{"compound": "amorphous Ga-Zn oxide (Ga:Zn = 1:1)", "system": "O atom (neighbours Ga at 1.86 Å (which has 4 O), Ga at 1.90 Å (4 O), Zn at 1.93 Å (4 O)), defect-free, quenched sample 7, 1 eV broadening, energy scale calibrated to ZnO's measured peak", "method": "r²SCAN with a full core hole", "remark": "such values missed their lab check; a learned potential made the glass", "onset of the O K-edge absorption (where the cross-section reaches 0.25 Mb) [eV]": 532.76, "centroid of the O K-edge absorption (over 528 to 548 eV) [eV]": 538.59, "peak energy of the O K-edge absorption (1st of 2 peaks) [eV]": 535.0, "peak energy of the O K-edge absorption (2nd of 2 peaks) [eV]": 538.0}
{"compound": "amorphous oxide of Ga and Zn in the atomic ratio 5:1", "system": "O atom (neighbours Ga at 1.81 Å (which has 4 O), Zn at 1.88 Å (3 O), Zn at 1.96 Å (4 O)), defect-free, melt-quenched sample 6, broadened by 1 eV, energy scale aligned to the experimental peak of ZnO", "method": "LAK with a full core hole on r²SCAN geometries", "remark": "such values missed their lab check; a learned potential made the glass", "onset of the O K-edge absorption (where the cross-section reaches 0.25 Mb) [eV]": 532.26, "centroid of the O K-edge absorption (over 528 to 548 eV) [eV]": 538.80, "peak energy of the O K-edge absorption (1st of 4 peaks) [eV]": 534.2, "peak energy of the O K-edge absorption (2nd of 4 peaks) [eV]": 536.1, "peak energy of the O K-edge absorption (3rd of 4 peaks) [eV]": 540.7, "peak energy of the O K-edge absorption (4th of 4 peaks) [eV]": 546.2}
{"compound": "amorphous InGaZnO4 of low density (5.53 g/cm³)", "system": "O atom (neighbours Ga at 1.83 Å (which has 5 O), In at 2.12 Å (6 O), In at 2.13 Å (5 O)), defect-free, quenched sample 6, 1 eV broadening, energy scale calibrated to ZnO's measured peak", "method": "LAK with a full core hole on r²SCAN geometries", "remark": "such values missed their lab check; a learned potential made the glass", "onset of the O K-edge absorption (where the cross-section reaches 0.25 Mb) [eV]": 531.97, "centroid of the O K-edge absorption (over 528 to 548 eV) [eV]": 538.49, "peak energy of the O K-edge absorption (1st of 2 peaks) [eV]": 534.5, "peak energy of the O K-edge absorption (2nd of 2 peaks) [eV]": 538.2}
{"compound": "amorphous indium gallium zinc oxide with an atomic ratio of In:Ga:Zn = 2:1:1", "system": "hydroxyl's O at interstitial H (charge +1)", "method": "r²SCAN with half a core hole", "remark": "such values missed their lab check; a learned potential made the glass; some sites aren't minima in HSE06; some sites include a lasting rearrangement of the glass", "onset of the O K-edge absorption (where the cross-section reaches 0.25 Mb, with 1 eV broadening, calibrated to ZnO's measured peak, mean over the 4 sites where it's bonded to 1 In, 1 Ga and 1 Zn) [eV]": 533.78, "onset of the O K-edge absorption (where the cross-section reaches 0.25 Mb, with 1 eV broadening, calibrated to ZnO's measured peak, mean over the 3 sites where it's bonded to 1 In and 2 Zn) [eV]": 533.82, "centroid of the O K-edge absorption (over 528 to 548 eV, with 1 eV broadening, calibrated to ZnO's measured peak, mean over 33 sites) [eV]": 540.03, "centroid of the O K-edge absorption (over 528 to 548 eV, with 1 eV broadening, calibrated to ZnO's measured peak, lowest of 33 sites) [eV]": 539.36, "centroid of the O K-edge absorption (over 528 to 548 eV, with 1 eV broadening, calibrated to ZnO's measured peak, highest of 33 sites) [eV]": 540.95, "scatter (1σ) of the centroid of the O K-edge absorption (over 33 sites) [eV]": 0.35}
{"compound": "amorphous In-Zn oxide (In:Zn = 1:2)", "system": "O atom (neighbours Zn at 2.01 Å (which has 4 O), Zn at 2.04 Å (5 O), In at 2.16 Å (6 O), In at 2.17 Å (5 O)), defect-free, quenched sample 6, 1 eV broadening, energy scale calibrated to ZnO's measured peak", "method": "LAK with a full core hole on r²SCAN geometries", "remark": "such values missed their lab check; a learned potential made the glass", "onset of the O K-edge absorption (where the cross-section reaches 0.25 Mb) [eV]": 531.78, "centroid of the O K-edge absorption (over 528 to 548 eV) [eV]": 538.41, "peak energy of the O K-edge absorption (1st of 2 peaks) [eV]": 533.7, "peak energy of the O K-edge absorption (2nd of 2 peaks) [eV]": 537.4}
{"compound": "amorphous indium gallium zinc oxide with an atomic ratio of In:Ga:Zn = 2:1:3", "system": "O atom (neighbours Ga at 1.91 Å (which has 4 O), Zn at 2.00 Å (4 O), Zn at 2.11 Å (4 O), In at 2.17 Å (4 O)), defect-free, melt-quenched sample 3, broadened by 1 eV, energy scale aligned to the experimental peak of ZnO", "method": "r²SCAN with half a core hole", "remark": "such values missed their lab check; a learned potential made the glass", "onset of the O K-edge absorption (where the cross-section reaches 0.25 Mb) [eV]": 531.91, "centroid of the O K-edge absorption (over 528 to 548 eV) [eV]": 538.74, "peak energy of the O K-edge absorption (1st of 4 peaks) [eV]": 535.1, "peak energy of the O K-edge absorption (2nd of 4 peaks) [eV]": 537.1, "peak energy of the O K-edge absorption (3rd of 4 peaks) [eV]": 539.6, "peak energy of the O K-edge absorption (4th of 4 peaks) [eV]": 546.5}
{"compound": "amorphous In2O3", "system": "O atom (neighbours In at 2.03 Å (which has 5 O), In at 2.05 Å (5 O), In at 2.09 Å (6 O)), defect-free, quenched sample 5, 1 eV broadening, energy scale calibrated to ZnO's measured peak", "method": "LAK with a full core hole on r²SCAN geometries", "remark": "such values missed their lab check; a learned potential made the glass", "onset of the O K-edge absorption (where the cross-section reaches 0.25 Mb) [eV]": 531.43, "centroid of the O K-edge absorption (over 528 to 548 eV) [eV]": 538.36, "peak energy of the O K-edge absorption (1st of 2 peaks) [eV]": 533.3, "peak energy of the O K-edge absorption (2nd of 2 peaks) [eV]": 536.1}
{"compound": "amorphous oxide of Ga and Zn in the atomic ratio 2:1", "system": "O atom (of a hydroxyl; neighbours Ga at 1.91 Å (which has 5 O), Zn at 1.93 Å (4 O); H at 0.984 Å; 0.98 Å from the defect) at interstitial H (charge +1; as a hydroxyl; nearest metals Ga at 2.4 Å, Ga at 2.5 Å, Zn at 2.5 Å, Ga at 2.6 Å and Ga at 3.4 Å), broadening width 1 eV, energies corrected to reproduce the experimental peak in ZnO", "method": "r²SCAN with a full core hole", "remark": "such values missed their lab check; a learned potential made the glass; includes a lasting rearrangement of the glass", "onset of the O K-edge absorption (where the cross-section reaches 0.25 Mb) [eV]": 533.85, "centroid of the O K-edge absorption (over 528 to 548 eV) [eV]": 539.96, "peak energy of the O K-edge absorption (1st of 4 peaks) [eV]": 537.2, "peak energy of the O K-edge absorption (2nd of 4 peaks) [eV]": 540.4, "peak energy of the O K-edge absorption (3rd of 4 peaks) [eV]": 542.7, "peak energy of the O K-edge absorption (4th of 4 peaks) [eV]": 546.6}
{"compound": "amorphous indium gallium zinc oxide with an atomic ratio of In:Ga:Zn = 1:1:2", "system": "random O atom, no defects introduced", "method": "LAK with a full core hole on r²SCAN geometries", "remark": "such values missed their lab check; a learned potential made the glass", "onset of the O K-edge absorption (where the cross-section reaches 0.25 Mb, with 1 eV broadening, calibrated to ZnO's measured peak, mean over 64 sites) [eV]": 532.00, "onset of the O K-edge absorption (where the cross-section reaches 0.25 Mb, with 1 eV broadening, calibrated to ZnO's measured peak, lowest of 64 sites) [eV]": 530.72, "onset of the O K-edge absorption (where the cross-section reaches 0.25 Mb, with 1 eV broadening, calibrated to ZnO's measured peak, highest of 64 sites) [eV]": 532.99, "scatter (1σ) of the onset of the O K-edge absorption (over 64 sites) [eV]": 0.49, "onset of the O K-edge absorption (where the cross-section reaches 0.25 Mb, with 1 eV broadening, calibrated to ZnO's measured peak, mean over the 5 sites where it's bonded to 2 Ga and 1 Zn) [eV]": 532.57}
{"compound": "amorphous indium gallium zinc oxide with an atomic ratio of In:Ga:Zn = 1:4:1", "system": "O atom (neighbours Ga at 1.87 Å (which has 5 O), Ga at 2.10 Å (5 O), In at 2.18 Å (6 O)), defect-free, melt-quenched sample 5, broadened by 1 eV, energy scale aligned to the experimental peak of ZnO", "method": "LAK with a full core hole on r²SCAN geometries", "remark": "such values missed their lab check; a learned potential made the glass", "onset of the O K-edge absorption (where the cross-section reaches 0.25 Mb) [eV]": 531.64, "centroid of the O K-edge absorption (over 528 to 548 eV) [eV]": 538.04, "peak energy of the O K-edge absorption (1st of 4 peaks) [eV]": 533.5, "peak energy of the O K-edge absorption (2nd of 4 peaks) [eV]": 536.7, "peak energy of the O K-edge absorption (3rd of 4 peaks) [eV]": 538.5, "peak energy of the O K-edge absorption (4th of 4 peaks) [eV]": 546.0}
{"compound": "amorphous In-Ga-Zn oxide (In:Ga:Zn = 1:3:2)", "system": "mean spectrum of 8 random O atoms, defect-free, quenched sample 6, 1 eV broadening, energy scale calibrated to ZnO's measured peak", "method": "r²SCAN with a full core hole", "remark": "such values missed their lab check; a learned potential made the glass", "onset of the O K-edge absorption (where the cross-section reaches 0.25 Mb) [eV]": 532.41, "centroid of the O K-edge absorption (over 528 to 548 eV) [eV]": 538.76, "peak energy of the O K-edge absorption (the only peak) [eV]": 534.7}
{"compound": "amorphous In-Ga oxide (In:Ga = 1:1)", "system": "O atom (neighbours Ga at 1.82 Å (which has 4 O), Ga at 1.86 Å (5 O), In at 2.09 Å (5 O)), defect-free, quenched sample 6, 1 eV broadening, energy scale calibrated to ZnO's measured peak", "method": "r²SCAN with half a core hole", "remark": "such values missed their lab check; a learned potential made the glass", "onset of the O K-edge absorption (where the cross-section reaches 0.25 Mb) [eV]": 532.81, "centroid of the O K-edge absorption (over 528 to 548 eV) [eV]": 539.05, "peak energy of the O K-edge absorption (1st of 3 peaks) [eV]": 537.2, "peak energy of the O K-edge absorption (2nd of 3 peaks) [eV]": 538.6, "peak energy of the O K-edge absorption (3rd of 3 peaks) [eV]": 544.2}